DFT results

Within r2SCAN+rVV10, a neutral Sn atom on Si's site in H-covered Si(001)-2×1 (2.36 nm² cell) is found to have a Hirshfeld charge of the Sn atom (in the sixth atomic layer) of 0.08 e and a Hirshfeld charge of the Sn atom (in the ninth atomic layer) of 0.08 e.

Within LAK, C54 TiSi2 (space group Fddd) (with a the shortest axis and c the longest) (remark: not checked against measurements) is found to have a ballistic conductance per area (across the (001) plane) of 0.539 ×10¹⁵ S/m², a ballistic conductance per area (across the (100) plane) of 0.676 ×10¹⁵ S/m², a ballistic conductance per area (across the (010) plane) of 0.598 ×10¹⁵ S/m², a ballistic conductance per area (across the (110) plane) of 0.660 ×10¹⁵ S/m², a ballistic conductance per area (across the (101) plane) of 0.649 ×10¹⁵ S/m² and a ballistic conductance per area (across the (011) plane) of 0.617 ×10¹⁵ S/m².

Within DFT-r2SCAN, an O atom (bonded to 1 In, 1 Ga and 1 Zn; 3.92 Å from the defect) at an O vacancy holding one H (charge +1; as H on metal; the missing O was bonded to 1 Ga and 2 Zn; nearest metals Ga at 1.6 Å, Zn at 2.0 Å, Zn at 2.1 Å, Zn at 3.4 Å and Ga at 3.6 Å) in low-density amorphous structure of InGaZnO4 at 5.24 grams per cubic centimetre (remark: such values missed their lab check; a learned potential made the glass) is found to have a quadrupole coupling C_Q of ¹⁷O of 2.81 MHz and a field-gradient asymmetry η of 0.58.

polar orthorhombic (Pca21) Hf0.5Zr0.5O2 with Y on 6.25% of the cation sites and compensating vacancies on 1.56% of the O sites (ε_xx = ε_yy = 0% referred to the polar phase's (111) plane, this phase's own lowest-energy orientation, one SQS realization, Hf15Zr15Y2O63) was studied in r2SCAN+rVV10, where its mean Bader charge of Y equals 2.24 e, its mean Bader charge of Hf equals 2.73 e, its mean Bader charge of Zr equals 2.69 e and its mean Bader charge of O equals -1.36 e.

WF6 adsorbed on hydroxylated monoclinic HfO2(-111), with 2.3 terminal OH and 2.3 bridging OH per nm² (coverage 0.76 per nm², intact) was studied in HSE06-D3//r2SCAN+rVV10 (remark: not checked against measurements), where its adsorption energy (negative if bound) equals -2.52 eV.

H2 adsorbed on a full inhibitor layer of aniline (bound by aniline → C6H6N* + ½ H2; 1.9 per nm²) on bare Ru(0001) surface (1.57 nm² periodic slab model) was studied in RPBE//r2SCAN+rVV10 (remark: r2SCAN+rVV10 missed its lab check on layers' densities and losses), where its molecular adsorption energy (negative if bound) equals -0.04 eV.

Within transition-state theory on rev-vdW-DF2//r2SCAN+rVV10, the reaction Si3H8(g) → Si2H5* + SiH3* (dissociative adsorption) at two neighbouring atoms of a step's edge (bare Si and bare Si) on otherwise H-covered Si(001)-2×1 with unrebonded SB steps (4.73 nm² cell) (remark: r2SCAN+rVV10 missed its lab check on barriers; a spin crossing wasn't calculated) is found to have a log10 of the rate of crossing the barrier in s⁻¹ (from the gas at 1 Torr, per free site, 400 °C) of 0.5, a log10 of the rate of crossing the barrier in s⁻¹ (from the gas at 1 Torr, per free site, 600 °C) of 0.5, a log10 of the rate of crossing the barrier in s⁻¹ (from the gas at 1 Torr, per free site, 800 °C) of 0.6, a log10 of the rate of crossing the barrier in s⁻¹ (from the gas at 1 Torr, per free site, 1000 °C) of 0.7, a log10 of the rate constant of crossing the barrier in s⁻¹ (from the adsorbed state, 400 °C) of 8.9 and a log10 of the rate constant of crossing the barrier in s⁻¹ (from the adsorbed state, 600 °C) of 9.6.

Within HSE06 ΔSCF on r2SCAN+rVV10 geometries, an F atom (bonded to Si; accepting an H bond from O; one of 2 alike) of intact adsorbed SiF2 on a-Al2O3 (7.2 OH/nm²) (adsorption density 0.90 nm⁻²) (remark: its lab check passed, but had no case like this; one small patch, and a learned potential made the glass; the surface is metastable, as it has a lower form; a bond of the surface opens) is found to have a core-level F 1s binding energy (from the vacuum level of the adsorbate-free surface, calibrated to one measured line) of 690.65 eV.

the gas-phase dissociative electron attachment e⁻ + HfCl(OMe)2 → HfCl(OMe)⁻ + OCH3 was studied in CCSD(T)//ωB97X-D3(BJ) (remark: not checked against measurements), where its thermochemical threshold energy at 0 K equals 4.32 eV.

Within DFT-r2SCAN, ruthenium on the aluminum sublattice at an SISF on (111) in scandium trialuminide (space group Pm-3m) (displacement vector 1/3[-1-12]) is found to have a distance from Ru to its nearest atom (on the site nearest the fault plane) of 2.699 Å, a Bader charge of Ru (far from the fault) of -2.50 e, a distance from Ru to its nearest atom (far from the fault) of 2.755 Å and a relaxation volume (far from the fault) of -2.9 Å³.

silicon substituting for aluminum at the 180-degree domain wall on (11-20) in wurtzite AlN (armchair inversion domain boundary, defect charge state +1, one defect per 107 Å² of wall area, wall kept planar as it moves) was studied in r2SCAN+rVV10 (remark: not checked against measurements; uncorrected for its images' field, which can attract the wall), where its barrier for the wall to step through the defect (easier direction) equals 2.628 eV, its barrier for the wall to step through the defect (harder direction) equals 2.628 eV, its highest overall climb for the wall to pass the defect (easier direction) equals 2.633 eV and its highest overall climb for the wall to pass the defect (harder direction) equals 2.633 eV.

one N atom replacing one Si atom 1.9 Å under the Si-terminated (011) face of PtSi (c > a > b cell setting, N does not stay on the site when relaxed) was studied in r2SCAN+rVV10 on rescaled rev-vdW-DF2 geometries (remark: the same calculation in rev-vdW-DF2 missed its lab check on pure metals; metastable, as a structure with a displaced host atom lies lower), where its substitution energy (N taken from gaseous NH3 minus 3/2 H2, Si returned to solid Si) equals 3.54 eV.

Randomly placed N vacancies in TiN (space group Fm-3m) (12.0 per 100 lattice sites, or 24% of the N sites) was studied in DFT-PBEsol, where its shortest distance from N to the nearest N equals 2.93 Å, its shortest distance from N to the nearest Ti equals 2.00 Å and its shortest distance from Ti to the nearest Ti equals 2.80 Å.

The reaction Si-N + NH3 → Si-NH2 + H-N of one molecule with one Si-N bond in silicon-rich amorphous SiN:H network in which H makes up 13% of the atoms (Si52N56H16 cell) (one site selected as typical, initial bond length 1.71 Å, attacked Si linked to 1 H and 3 N, leaving-group N to 3 Si at 115° and 118° to the bond being broken) was studied in r2SCAN+rVV10 (remark: the glass is a bond-switching model; other bonds change too; the attacked bond doesn't fully break; includes a lasting rearrangement of the glass), where its zero-point correction to the reaction energy (from the free gas and the empty glass) equals 0.13 eV.

a-In-Ga-Zn-O (In:Ga:Zn = 3:1:1) containing an O_i defect (at a site where it rests at charge 0 as a peroxide ion, with O bonded to Ga at 1.95 Å, Zn at 2.14 Å, In at 2.30 Å, and O bonded to Zn at 2.09 Å, In at 2.26 Å, In at 2.43 Å) was studied in HISS (remark: a learned potential made the glass; not checked against measurements, and a related check on crystals missed; one site in one model; includes a lasting rearrangement of the glass), where its transition level below conduction band (0/-2) equals 1.28 eV and its transition level above valence band (0/-2) equals 1.84 eV.

Within r2SCAN-D4//ωB97X-D3(BJ), the gas-phase dissociation Mo(CO)3(CNMe) → Mo(CO)2(CNMe) + CO (CNMe: methyl isocyanide) (remark: not checked against measurements) is found to have a bond dissociation energy at 0 K of 2.01 eV.